Calculated properties

Q: What does HSE06 ΔSCF on r2SCAN+rVV10 geometries give for a surface Y atom (bonded to 5 O, and to 2 O of the adsorbate; 1.4 Å below the adsorbate-free surface's top heavy atom) beside reacted acetylacetone (enol) (split into C5H7O2 (on Y) and H (on O)) on fluorinated (111) surface of cubic bixbyite Y2O3 with 3.1 bridging F atoms per nm² (coverage 0.52 × 10¹⁴ cm⁻²) (remark: its lab check passed, but had no case like this; other products may be lower; less sure for a transition metal in a compound)?
A: The Y 3d5/2 chemical shift referenced to the substrate's own Y 3d5/2 line is 0.53 eV.